Simulation summary

low-density a-InGaZnO4 (ρ = 5.53 g/cm³), O atom (bonded to 2 Ga and 1 Zn; 3.43 Å from the defect) at an O vacancy (charge +2; the missing O was bonded to 2 In and 2 Ga; nearest metals In at 2.3 Å, Ga at 2.5 Å, In at 2.6 Å, Ga at 3.0 Å and Ga at 3.3 Å); HSE06 on r2SCAN geometries (remark: such values missed their lab check; a learned potential made the glass); quadrupole coupling C_Q of ¹⁷O -5.48 MHz
NH adsorbed on Mo(110) precovered with 7.1 NH per nm², 1.12 nm² cell; RPBE//rev-vdW-DF2 (remark: the same calculation in rev-vdW-DF2 missed its lab check on clean surfaces; the layer rearranges into a higher form than its reference, and a lower one may exist; the layer has a lower arrangement that the search missed; the search may have missed a lower arrangement of the layer); formation energy (against NH3(g) and H2(g)) -0.50 eV; change in adsorption energy from the clean surface (positive if weaker) 0.47 eV
diamond cubic Si [Fd-3m], interstitial Ca, charge +1, spin 1/2, about C3v symmetry, nucleus: Si with 4 Si at 2.35 to 2.36 Å, 4.56 Å from the atom with the most spin, mean of 3 alike; r2SCAN on HSE06 geometries (remark: probably depends on the cell's size); net spin on the atom (in its Voronoi cell) 0.006 electrons
bare Ru(0001) surface, C atom (bonded to O and Ru, and to 3 Ru of the surface; one of 3 alike) of intact adsorbed tricarbonyl(1,3-cyclohexadiene)ruthenium, at a coverage of 0.99/nm²; RPBE ΔSCF on r2SCAN+rVV10 geometries (remark: not checked against measurements; at best metastable, as a reacted form is lower); core-level C 1s binding-energy shift (relative to C bonded to O and Ru in gaseous Ru(chd)(CO)3, after adding the adsorbate-free surface's work function) -2.47 eV
α-cristobalite SiO2(101) slab with single (Q3) silanols at a coverage of 4.9 nm⁻², surface O atom (bonded to Si, and to Al of the adsorbate; 0.3 Å below the adsorbate-free surface's top heavy atom) beside the adsorbed product of the step O-SiMe3* + [AlMe2(OiPr)]2 → O-Al2Me3(OiPr)2* + SiMe4 (earlier: SiMe3(NMe2) binds at O-H and loses NMe2 as HNMe2), at a coverage of 0.61/nm²; HSE06 ΔSCF on r2SCAN+rVV10 geometries (remark: its lab check passed, but had no case like this; the product may have lower forms); core-level O 1s binding energy (from the vacuum level of the adsorbate-free surface, calibrated to one measured line) 536.74 eV; core-level O 1s binding-energy shift (relative to the substrate's own line) -1.21 eV
copper [Fm-3m], Pd solute–vacancy exchange jump into a neighboring Cu site, migration path of 2.53 Å, initial-to-final site vector (0, 0.5, 0.5) in crystal coordinates; RPBE (remark: not checked against measurements); energy barrier 0.81 eV
reaction OCH2CF3(g) + e⁻ → CF3CH2⁺(g, rearranged) + O⁻(g) + e⁻, parent molecule: 2,2,2-trifluoroethoxyl radical; B2GP-PLYP-D3(BJ)//ωB97X-D3(BJ) (remark: not checked against measurements); thermochemical threshold energy at 0 K 11.37 eV
AlZr [Cmcm], Al-rich by 0.2 at.%; PBEsol + transition-state theory with r2SCAN vibrations (remark: the same calculation in r2SCAN missed its lab check on diffusion in compounds; a lower path may exist); Arrhenius activation energy at 300 °C of the net-transport (not tracer) diffusivity of Al (along c) 3.15 eV; log10 of the net-transport (not tracer) diffusivity of Al in cm²/s at 100 °C (along c) -44.3; log10 of the net-transport (not tracer) diffusivity of Al in cm²/s at 300 °C (along c) -29.5; log10 of the net-transport (not tracer) diffusivity of Al in cm²/s at 400 °C (along c) -25.4